Computed values

When Tb2SnTe (space group I41/amd) is calculated with r2SCAN meta-GGA, the shear modulus G is 37 GPa and the elastic modulus is 91 GPa. When Al$_2$SrSi$_2$ (space group P-3m1) is calculated with r2SCAN meta-GGA, the volume is 23 Å^3/atom.